Computed values

At the LAK on r2SCAN geometries level, a Zn atom (bonded to 4 O; 2.37 Å from the defect) at interstitial H (charge +1; as a hydroxyl; nearest metals Zn at 2.2 Å, Zn at 2.4 Å, Zn at 2.5 Å, Ga at 2.5 Å and In at 2.7 Å) in amorphous In-Ga-Zn oxide (In:Ga:Zn = 1:1:2) (remark: such values missed their lab check; a learned potential made the glass) shows a ⁶⁷Zn quadrupole coupling constant (C_Q) of 26.9 MHz.
At the r2SCAN meta-GGA level, a Zn atom (bonded to 4 O; 2.77 Å from the defect) at interstitial H (charge +1; as a hydroxyl; nearest metals In at 2.4 Å, In at 2.6 Å, Zn at 2.8 Å, Zn at 2.8 Å and Ga at 2.8 Å) in a-InGaZnO$_4$ model prepared by cooling at 270 K/ps (remark: such values missed their lab check; a learned potential made the glass) shows a ⁶⁷Zn quadrupole coupling constant (C_Q) of -27.3 MHz and an EFG tensor asymmetry of 0.52.
At the HSE06 on r2SCAN geometries level, a Zn atom (bonded to 4 O; 3.46 Å from the defect) at an O vacancy holding two H (charge 0; as two H on metals; the missing O was bonded to 1 In, 1 Ga and 1 Zn; nearest metals Ga at 2.2 Å, Zn at 2.2 Å, In at 2.3 Å, Zn at 3.3 Å and Zn at 3.5 Å) in amorphous indium gallium zinc oxide with an atomic ratio of In:Ga:Zn = 1:3:6 (remark: such values missed their lab check; a learned potential made the glass) shows a ⁶⁷Zn quadrupole coupling constant (C_Q) of -19.4 MHz.
According to HSE06 on r2SCAN geometries, a Zn atom (bonded to 4 O; 2.73 Å from the defect) at an O vacancy (charge 0; the missing O was bonded to 3 In and 1 Zn; nearest metals In at 2.0 Å, In at 2.0 Å, In at 2.7 Å, Zn at 2.7 Å and Zn at 2.9 Å) in amorphous In-Zn oxide (In:Zn = 1:3) (remark: such values missed their lab check; a learned potential made the glass; it may ionize in a larger cell; the sign means little, as η is near 1) has a ⁶⁷Zn quadrupole coupling constant (C_Q) of -25.1 MHz.
According to HSE06 on r2SCAN geometries, a Zn atom (bonded to 4 O at 1.91 to 2.02 Å) in amorphous indium gallium zinc oxide with an atomic ratio of In:Ga:Zn = 1:3:2 (undefected host, quenched structure no. 4) (remark: such values missed their lab check; a learned potential made the glass) has a ⁶⁷Zn quadrupole coupling constant (C_Q) of -22.7 MHz.
According to HSE06 on r2SCAN geometries, a Zn atom (bonded to 4 O; to 5 O without the defect; 3.51 Å from the defect) at an O vacancy (charge 0; the missing O was bonded to 1 In, 2 Ga and 1 Zn; nearest metals Ga at 1.6 Å, In at 1.6 Å, Zn at 1.9 Å, Ga at 3.2 Å and Ga at 3.2 Å) in amorphous indium gallium zinc oxide with an atomic ratio of In:Ga:Zn = 1:2:1 (remark: such values missed their lab check; a learned potential made the glass; includes a lasting rearrangement of the glass; the sign means little, as η is near 1) has a ⁶⁷Zn quadrupole coupling constant (C_Q) of 26.0 MHz.
According to r2SCAN meta-GGA, a Zn atom (bonded to 4 O; 2.97 Å from the defect) at interstitial H (charge +1; as a hydroxyl; nearest metals Zn at 2.4 Å, Zn at 2.6 Å, Zn at 2.6 Å, Zn at 3.0 Å and Ga at 3.0 Å) in Ga-Zn-O in the amorphous phase (Ga:Zn at. ratio 1:5) (remark: such values missed their lab check; a learned potential made the glass; the sign means little, as η is near 1) has a ⁶⁷Zn quadrupole coupling constant (C_Q) of 19.0 MHz and an EFG tensor asymmetry of 0.90.
At the HSE06 on r2SCAN geometries level, a Zn atom (bonded to 4 O; 2.31 Å from the defect) at interstitial H (charge +1; as a hydroxyl; nearest metals Zn at 2.2 Å, Zn at 2.3 Å, In at 2.4 Å, Zn at 2.8 Å and In at 2.9 Å) in amorphous In-Zn oxide (In:Zn = 1:1) (remark: such values missed their lab check; a learned potential made the glass) shows a ⁶⁷Zn quadrupole coupling constant (C_Q) of 22.1 MHz.
According to LAK on r2SCAN geometries, a Zn atom (bonded to 4 O at 1.89 to 2.24 Å) in Ga-Zn-O in the amorphous phase (Ga:Zn at. ratio 5:1) (undefected host, quenched structure no. 1) (remark: such values missed their lab check; a learned potential made the glass) has a ⁶⁷Zn quadrupole coupling constant (C_Q) of 36.9 MHz.
According to HSE06 on r2SCAN geometries, a Zn atom (bonded to 4 O at 1.95 to 2.09 Å) in amorphous indium gallium zinc oxide with an atomic ratio of In:Ga:Zn = 3:1:1 (undefected host, quenched structure no. 4) (remark: such values missed their lab check; a learned potential made the glass) has a ⁶⁷Zn quadrupole coupling constant (C_Q) of 20.4 MHz.
According to LAK on r2SCAN geometries, a Zn atom (bonded to 4 O at 1.86 to 2.10 Å) in amorphous In-Ga-Zn oxide (In:Ga:Zn = 1:1:4) (defect-free, quenched sample 1) (remark: such values missed their lab check; a learned potential made the glass; the sign means little, as η is near 1) has a ⁶⁷Zn quadrupole coupling constant (C_Q) of 21.2 MHz.
According to HSE06 on r2SCAN geometries, a Zn atom (bonded to 4 O; 2.94 Å from the defect) at an O vacancy (charge +2; the missing O was bonded to 4 Zn; nearest metals Zn at 1.9 Å, Zn at 2.0 Å, Zn at 2.1 Å, Zn at 2.5 Å and Zn at 2.9 Å) in In-Zn-O in the amorphous phase (In:Zn at. ratio 1:5) (remark: such values missed their lab check; a learned potential made the glass) has a ⁶⁷Zn quadrupole coupling constant (C_Q) of 17.7 MHz.
According to r2SCAN meta-GGA, a Zn atom (bonded to 4 O; 3.92 Å from the defect) at interstitial H (charge -1; as H on metal; nearest metals Ga at 1.6 Å, In at 2.1 Å, Ga at 2.9 Å, Ga at 3.3 Å and Ga at 3.7 Å) in amorphous In-Ga-Zn oxide (In:Ga:Zn = 2:1:1) (remark: such values missed their lab check; a learned potential made the glass; usually not the lowest form at this charge; includes a lasting rearrangement of the glass) has a ⁶⁷Zn quadrupole coupling constant (C_Q) of 20.3 MHz and an EFG tensor asymmetry of 0.47.
At the r2SCAN meta-GGA level, a Zn atom (neighbours O at 1.96, 1.96 and 1.98 Å; H at 1.65 Å; nearest metal Ga at 3.03 Å; 1.65 Å from the defect) at an O vacancy holding one H (charge -1; as H on metal; the missing O was bonded to 1 In, 1 Ga and 1 Zn; nearest metals Ga at 1.4 Å, In at 1.8 Å, Zn at 2.2 Å, In at 3.2 Å and Zn at 3.3 Å) in amorphous indium gallium zinc oxide with an atomic ratio of In:Ga:Zn = 4:2:3 (remark: such values missed their lab check; a learned potential made the glass; it may ionize in a larger cell; metals trap two of the electrons, and in HSE06 such forms are almost never as stable as charge +1) shows a ⁶⁷Zn quadrupole coupling constant (C_Q) of 17.0 MHz and an EFG tensor asymmetry of 0.53.
According to r2SCAN meta-GGA, a Zn atom (bonded to 4 O; 2.92 Å from the defect) at interstitial H (charge -1; as a hydroxyl; nearest metals Zn at 2.5 Å, In at 2.6 Å, In at 2.6 Å, Zn at 2.9 Å and Ga at 3.0 Å) in amorphous indium gallium zinc oxide with an atomic ratio of In:Ga:Zn = 2:2:1 (remark: such values missed their lab check; a learned potential made the glass; metals trap two of the electrons, and in HSE06 such forms are almost never as stable as charge +1; includes a lasting rearrangement of the glass) has a ⁶⁷Zn quadrupole coupling constant (C_Q) of 6.9 MHz and an EFG tensor asymmetry of 0.37.
According to LAK on r2SCAN geometries, a Zn atom (bonded to 4 O; 3.41 Å from the defect) at an O vacancy (charge +2; the missing O was bonded to 4 Zn; nearest metals Zn at 2.1 Å, Zn at 2.4 Å, Zn at 2.5 Å, Zn at 2.9 Å and Ga at 3.0 Å) in Ga-Zn-O in the amorphous phase (Ga:Zn at. ratio 1:2) (remark: such values missed their lab check; a learned potential made the glass; includes a lasting rearrangement of the glass) has a ⁶⁷Zn quadrupole coupling constant (C_Q) of 18.5 MHz.
According to LAK on r2SCAN geometries, a Zn atom (bonded to 4 O; 3.79 Å from the defect) at an O vacancy (charge +2; the missing O was bonded to 2 In and 1 Ga; nearest metals In at 2.2 Å, Ga at 2.3 Å, In at 2.6 Å, In at 3.0 Å and Ga at 3.4 Å) in amorphous indium gallium zinc oxide with an atomic ratio of In:Ga:Zn = 3:2:1 (remark: such values missed their lab check; a learned potential made the glass) has a ⁶⁷Zn quadrupole coupling constant (C_Q) of 21.5 MHz.
According to r2SCAN meta-GGA, a Zn atom (bonded to 4 O; 2.94 Å from the defect) at an O vacancy holding one H (charge +1; as H on metal; the missing O was bonded to 1 Ga and 2 Zn; nearest metals Ga at 1.8 Å, Zn at 2.0 Å, Zn at 2.3 Å, Zn at 2.9 Å and Zn at 3.2 Å) in amorphous indium gallium zinc oxide with an atomic ratio of In:Ga:Zn = 5:1:3 (remark: such values missed their lab check; a learned potential made the glass) has a ⁶⁷Zn quadrupole coupling constant (C_Q) of 24.8 MHz and an EFG tensor asymmetry of 0.52.
According to HSE06 on r2SCAN geometries, a Zn atom (neighbours O at 1.89, 1.95 and 2.05 Å; H at 1.67 Å; nearest metal In at 2.91 Å; 1.67 Å from the defect) at interstitial H (charge -1; as H on metal; nearest metals Zn at 1.7 Å, Zn at 1.8 Å, In at 2.6 Å, In at 2.9 Å and Ga at 3.0 Å) in amorphous In-Ga-Zn oxide (In:Ga:Zn = 5:1:6) (remark: such values missed their lab check; a learned potential made the glass; usually not the lowest form at this charge; the sign means little, as η is near 1) has a ⁶⁷Zn quadrupole coupling constant (C_Q) of 19.6 MHz and an EFG tensor asymmetry of 0.97.
According to LAK on r2SCAN geometries, a Zn atom (bonded to 4 O at 1.93 to 1.97 Å) in amorphous indium gallium zinc oxide with an atomic ratio of In:Ga:Zn = 2:1:2 (undefected host, quenched structure no. 3) (remark: such values missed their lab check; a learned potential made the glass) has a ⁶⁷Zn quadrupole coupling constant (C_Q) of 16.9 MHz.
At the LAK on r2SCAN geometries level, a Zn atom (bonded to 4 O at 1.92 to 2.24 Å) in amorphous In-Ga-Zn oxide (In:Ga:Zn = 2:3:1) (defect-free, quenched sample 2) (remark: such values missed their lab check; a learned potential made the glass) shows a ⁶⁷Zn quadrupole coupling constant (C_Q) of 29.7 MHz.